Calculated properties

Crystal, Case, Theory, Result
"polar o-phase ZrO2 (Pca2_1) doped with Mg on 3.12% of cation sites, with 1.56% of the O sites vacant for charge compensation and a further 1.56% vacant uncompensated", "stress-free, one quasi-random Zr31MgO62 cell", r²SCAN+rVV10, ⟨Z*⟩ of Mg 2.34 e; ⟨Z*⟩ of Zr 5.29 e; ⟨Z*⟩ of O -2.68 e
"Hf0.75Zr0.25O2:Mg (Pca2₁, 3.12% cation-site substitution, 1.56% of O sites vacant for charge balance)", "stress-free, one quasi-random Hf23Zr8MgO63 cell", r²SCAN+rVV10, ⟨Z*⟩ of Mg 2.26 e; ⟨Z*⟩ of Hf 5.19 e; ⟨Z*⟩ of Zr 5.26 e; ⟨Z*⟩ of O -2.60 e